- Hf2TiSnC4 in P3m1: DFT-PBEsol lowest optical phonon at the zone centre (negative if imaginary) 66.05 cm⁻¹
- LaZn2InGe in Imm2: DFT-r2SCAN volume 21.2 Å³/atom
- ScIn2AlN4 in R-3m, ε_biax = +3.6% in the (0001) plane: DFT-r2SCAN volume 11.9 Å³/atom
- BaCaCdSe3 in Cmcm: DFT-PBEsol (remark: without LO-TO splitting) highest zone-center phonon 222 cm-1